First-principles data

LaZrPd2Ge2 in P-3m1 was studied in MACE-MPA-0 (machine-learned potential), where its G_VRH equals 43.77 GPa, its E_VRH equals 114.2 GPa, its elastic stiffness constant C11 equals 196.1 GPa, its elastic stiffness constant C12 equals 88.16 GPa, its elastic stiffness constant C13 equals 61.90 GPa and its elastic stiffness constant C33 equals 110.8 GPa.
Within SevenNet-l3i5 (machine-learned potential), Lu4NO3 in Pm-3m, cubic (in the unit cell of Sc4NO3) is found to have a G_VRH of 105.0 GPa, an E_VRH of 287.2 GPa, an elastic stiffness constant C11 of 631.1 GPa, an elastic stiffness constant C12 of 227.9 GPa, an elastic stiffness constant C44 of 65.67 GPa and a Poisson's ratio (Hill) of 0.368.
BePbN2 in I-42d, tetragonal was studied in DFT-PBEsol, where its G_VRH equals 81.41 GPa, its E_VRH equals 205.6 GPa, its elastic stiffness constant C11 equals 216.7 GPa, its elastic stiffness constant C12 equals 115.2 GPa and its elastic stiffness constant C13 equals 106.8 GPa.
TaB3 in R-3m, rhombohedral was studied in PET-OMat-S (machine-learned potential), where its G_VRH equals 132.5 GPa, its E_VRH equals 341.0 GPa, its elastic stiffness constant C11 equals 484.4 GPa, its elastic stiffness constant C12 equals 110.5 GPa, its elastic stiffness constant C13 equals 169.3 GPa and its elastic stiffness constant C33 equals 551.5 GPa.
Within DFT-r2SCAN, In2Al4As3Bi3 in P3m1, trigonal is found to have a G_VRH of 26.82 GPa, an E_VRH of 68.60 GPa, an elastic stiffness constant C11 of 90.65 GPa, an elastic stiffness constant C12 of 34.33 GPa, an elastic stiffness constant C13 of 27.90 GPa and an elastic stiffness constant C33 of 104.1 GPa.
SrAgSn in P-62m, hexagonal was studied in PET-MAD-S 1.6 (machine-learned potential), where its G_VRH equals 19.90 GPa, its E_VRH equals 51.65 GPa, its elastic stiffness constant C11 equals 65.22 GPa, its elastic stiffness constant C12 equals 25.00 GPa, its elastic stiffness constant C13 equals 35.62 GPa and its elastic stiffness constant C33 equals 60.98 GPa.
NaAg2YCl6 in R3, rhombohedral was studied in MACE-MPA-0 (machine-learned potential), where its G_VRH equals 6.70 GPa, its E_VRH equals 18.55 GPa, its elastic stiffness constant C11 equals 37.03 GPa, its elastic stiffness constant C12 equals 23.14 GPa, its elastic stiffness constant C13 equals 20.85 GPa and its elastic stiffness constant C33 equals 35.37 GPa.
Ba4Au4AsPBi2 in P-6m2, hexagonal was studied in SevenNet-0 (machine-learned potential), where its G_VRH equals 10.40 GPa, its E_VRH equals 28.72 GPa, its Poisson's ratio (Hill) equals 0.381, its longitudinal sound velocity vl (polycrystalline) equals 2.552 km/s, its transverse acoustic velocity vT in polycrystalline form equals 1.119 km/s and its elastic Debye temperature θD equals 119.7 K.